DFT results

We ran r²SCAN+rVV10 on the reaction H(g) + F* → HF(g) (abstraction by a radical) at a surface C atom on otherwise H-terminated diamond (111) surface (a neighbouring C bears H, 0.88 nm² cell) and found that its transition-state Bader charge of the reacting C atom is 0.15 e, its transition-state Bader charge of the reacting F atom is -0.61 e and its transition-state Bader charge of the reacting H atom is 0.13 e.